* C on Si's site with added H near the interface of nitrided SiO2 on 4H-SiC(11-20), 2.3 Å on the 4H-SiC side of interface 1: HSE06 (remark: one site in one model; shallow levels aren't counted; the passivant doesn't stay bonded at the defect) stable charge state q at EF = EV (4H-SiC) 1 e, thermodynamically stable charge state with the Fermi level at the 4H-SiC CBM -1 e